First-principles data

Within LDA on r²SCAN+rVV10 geometries, an unsupported 6-cation-layer slab model of the (100) surface of cubic fluorite CeO2 (Fm-3m) (with 3 H2O taken up on each face per 29 Å² cell) (remark: not checked against measurements) is found to have an energy relative to the bulk cubic (fluorite, Fm-3m) phase and free H2O at 0 K of -219.8 meV per cation.